NiPdSn (P4/nmm, tetragonal) was studied in HISS, where its DOS near EF (about ±0.2 eV) equals 0.153 states/eV per atom.
Within DFT-PBEsol, AuTa (P4/mmm, tetragonal) is found to have a DOS near EF (about ±0.2 eV) of 0.689 states/eV per atom, a mean Fermi velocity ⟨vF⟩ of 6.164 10⁵ m/s, a direction-averaged Drude plasma frequency of 6.885 eV, a basal-plane Drude plasma energy ħω_p of 7.594 eV, a ħω_p,c of 5.181 eV and a mean ρ0 × λ over crystal directions of 7.457 10⁻¹⁶ Ω m².
Ga2Al2P3Bi (P3m1) was studied in hybrid DFT (HSE06), where its DOS near EF (about ±0.2 eV) equals 0.095 states/eV per atom.
Within DFT (r2SCAN), NbReTa2 (Fm-3m, cubic) is found to have a DOS near EF (about ±0.2 eV) of 0.745 states/eV per atom, a mean Fermi velocity ⟨vF⟩ of 6.266 10⁵ m/s, a direction-averaged Drude plasma frequency of 7.506 eV and a mean ρ0 × λ over crystal directions of 6.667 10⁻¹⁶ Ω m².
ordered Hf0.5Zr0.5Au (P4mm, tetragonal) was studied in WC, where its DOS near EF (about ±0.2 eV) equals 0.512 states/eV per atom and its mean Fermi velocity ⟨vF⟩ equals 4.723 10⁵ m/s.
Within hybrid DFT (HSE06), In3Rh2 (P-3m1, trigonal) is found to have a DOS near EF (about ±0.2 eV) of 0.533 states/eV per atom.
Within HSE12s+SOC, Hf2TiTe6 (P-3m1) (-1% biaxial strain in the (0001) plane) is found to have a DOS near EF (about ±0.2 eV) of 0.229 states/eV per atom.
Within r²SCAN+rVV10, MnRh (R-3m, rhombohedral) (remark: not the ground state; doubtful) is found to have a DOS near EF (about ±0.2 eV) of 1.149 states/eV per atom and a mean Fermi velocity ⟨vF⟩ of 3.715 10⁵ m/s.